First-principles data

LiNbCl6 (space group R-3) was studied in DFT (PBE), where its minimum optical phonon frequency ω_min at the Γ point (imaginary modes negative) equals 68.40 cm⁻¹.

Within PET-OMAD-S (machine-learned potential), B2 W0.5Mo0.5 (space group No. 221) (uniaxial [111] strain of -1.5%) is found to have a minimum optical phonon frequency ω_min at the Γ point (imaginary modes negative) of 179.9 cm⁻¹.

Within PET-OMat-S (machine-learned potential), TaMoCo2 (space group No. 65) is found to have a minimum optical phonon frequency ω_min at the Γ point (imaginary modes negative) of 64.62 cm⁻¹.

Within PET-OMAD-S (machine-learned potential), Na2HgCl3 (space group No. 164) is found to have a minimum optical phonon frequency ω_min at the Γ point (imaginary modes negative) of 44.61 cm⁻¹.

Within MACE-MPA-0 (machine-learned potential), ordered Hf0.5Zr0.5O2 (space group No. 115) (ε_biax = -1% in the (001) plane) is found to have a minimum optical phonon frequency ω_min at the Γ point (imaginary modes negative) of 63.64 cm⁻¹.

ordered In0.5Ga0.5S0.5Se0.5 (space group No. 187) (at a pressure of 4 GPa) was studied in PBE+D3(BJ), where its minimum optical phonon frequency ω_min at the Γ point (imaginary modes negative) equals 31.54 cm⁻¹.

Within SevenNet-0+D3(BJ) (machine-learned potential), ZnTaSbO6 (space group No. 216) is found to have a minimum optical phonon frequency ω_min at the Γ point (imaginary modes negative) of -278.5 cm⁻¹.

Within PET-OMat-S (machine-learned potential), ordered In0.5Ga0.5Sb (space group No. 156) is found to have a minimum optical phonon frequency ω_min at the Γ point (imaginary modes negative) of 31.59 cm⁻¹.

Within DFT (PBEsol), HfZrSe4 (space group I-4m2) (at 4.5 GPa) is found to have a minimum optical phonon frequency ω_min at the Γ point (imaginary modes negative) of 55.11 cm⁻¹.

Within DFT (PBEsol), antiperovskite La3InN ((001) plane strained biaxially by -3%, remaining dimensions unchanged) is found to have a minimum optical phonon frequency ω_min at the Γ point (imaginary modes negative) of 74.14 cm⁻¹.

Cs2BaSi4 (space group No. 46) was studied in DFT (PBE), where its minimum optical phonon frequency ω_min at the Γ point (imaginary modes negative) equals -31.50 cm⁻¹.

Within MACE-MPA-0 (machine-learned potential), In2S3 (space group R-3c) (+2.4% biaxial strain in the (0001) plane) is found to have a minimum optical phonon frequency ω_min at the Γ point (imaginary modes negative) of 57.75 cm⁻¹.

ordered Cd0.5Zn0.5Te (space group No. 156) was studied in SevenNet-l3i5 (machine-learned potential), where its minimum optical phonon frequency ω_min at the Γ point (imaginary modes negative) equals 32.65 cm⁻¹.

PbSnSe2 (space group No. 166) was studied in DFT (PBE), where its minimum optical phonon frequency ω_min at the Γ point (imaginary modes negative) equals 17.27 cm⁻¹.

CsPbBr2I (space group No. 123) (ε_biax = -0.8% in the (100) plane) was studied in PET-OMat-S (machine-learned potential), where its minimum optical phonon frequency ω_min at the Γ point (imaginary modes negative) equals -25.71 cm⁻¹.

LiYO2 (space group No. 141) (cell parameters taken from LiInO2) was studied in DFT (PBEsol), where its minimum optical phonon frequency ω_min at the Γ point (imaginary modes negative) equals 80.67 cm⁻¹, its average electronic part of the relative permittivity equals 4.022, its polarization-averaged long-wavelength refractive index equals 2.006 and its birefringence (ne − no) equals -0.005.

Within EAM (force field), Fe2NiCu2 (space group No. 71) is found to have a minimum optical phonon frequency ω_min at the Γ point (imaginary modes negative) of 72.43 cm⁻¹.

Within DFT (PBEsol), Ge5Si3 (space group P3m1) is found to have a minimum optical phonon frequency ω_min at the Γ point (imaginary modes negative) of 50.77 cm⁻¹.

A sheet of ordered In0.5Ga0.5S (cell parameters taken from InGaSe2) was studied in DFT (PBEsol), where its minimum optical phonon frequency ω_min at the Γ point (imaginary modes negative) equals 53.59 cm⁻¹.

A sheet of GaTe was studied in r2SCAN meta-GGA (remark: doubtful), where its minimum optical phonon frequency ω_min at the Γ point (imaginary modes negative) equals 47.03 cm⁻¹.

Within DFT (PBE), Ca3PCl3 (space group No. 221) is found to have a minimum optical phonon frequency ω_min at the Γ point (imaginary modes negative) of 74.12 cm⁻¹, an average electronic part of the relative permittivity of 4.388, a polarization-averaged long-wavelength refractive index of 2.095 and a birefringence (ne − no) of 0.000.

antifluorite dipotassium monoxide (space group No. 225) was studied in DFT (PBEsol), where its minimum optical phonon frequency ω_min at the Γ point (imaginary modes negative) equals 155.7 cm⁻¹, its average electronic part of the relative permittivity equals 3.204, its polarization-averaged long-wavelength refractive index equals 1.790 and its birefringence (ne − no) equals 0.000.

lithium hexafluoroarsenate(V) (space group No. 148) (-3% strain along [11-20], no Poisson relaxation) was studied in DFT (PBEsol), where its minimum optical phonon frequency ω_min at the Γ point (imaginary modes negative) equals 93.02 cm⁻¹, its average electronic part of the relative permittivity equals 2.092 and its polarization-averaged long-wavelength refractive index equals 1.446.

aluminium nitride ((0001) plane strained biaxially by +1.5%, remaining dimensions unchanged) was studied in DFT (PBEsol), where its minimum optical phonon frequency ω_min at the Γ point (imaginary modes negative) equals 238.6 cm⁻¹, its average electronic part of the relative permittivity equals 4.633, its polarization-averaged long-wavelength refractive index equals 2.152 and its birefringence (ne − no) equals 0.048. As measured, unstrained AlN (P63mc) has an electronic permittivity of 4.6. As measured, unstrained AlN (wurtzite, P63mc) has a refractive index of 2.25 (at 400 nm).